First-principles data

orthorhombic NaLi2Se3S6 (Imm2) by r2SCAN+D3(BJ)-ATM (remark: doubtful: the cell and its end members may not have kept one structure) -> mixing energy relative to NaLi2Se9 and NaLi2S9 in the Imm2 structure 4.960 meV atom⁻¹
NaLi2Se2S7 (Imm2) by PBEsol (remark: doubtful: the cell and its end members may not have kept one structure) -> mixing energy relative to NaLi2Se9 and NaLi2S9 in the Imm2 structure 8.378 meV atom⁻¹